Computed values

[r2SCAN+rVV10] ZrSnS₄ (space group #10) (remark: doubtful: the gap is so narrow that the bands may be inverted): hole effective mass (harmonic mean over directions) = 0.629 m₀
[PBE] Cs₂PdBiAs (space group #38) (remark: doubtful): hole effective mass (harmonic mean over directions) = 1.123 m₀
[LDA] BaSrScNbO₆ (space group #129) (remark: doubtful): hole effective mass (harmonic mean over directions) = 1.505 m₀
[r2SCAN] HfTi3O8 (space group Amm2): hole effective mass (harmonic mean over directions) = 1.513 m₀, highest Γ-point phonon frequency of the simulation cell = 787.7 cm⁻¹
[PBE+D3(BJ)] Bi₄Sb₂Se₃Te₆ (space group #8), atomically thin sheet, thickness 1 layer (remark: doubtful): hole effective mass (harmonic mean over directions) = 0.291 m₀
[PBE] ZrTi₃O₈ (space group #121): hole effective mass (harmonic mean over directions) = 1.419 m₀
[PBE+D3(BJ)] Bi₂Te₃ (bismuth telluride) (space group #166), atomically thin sheet, thickness of 2 layers: hole effective mass (harmonic mean over directions) = 0.276 m₀
[PBE+D3] InTe (space group R3m), sheet, 1 layer: hole effective mass (harmonic mean over directions) = 2.716 m₀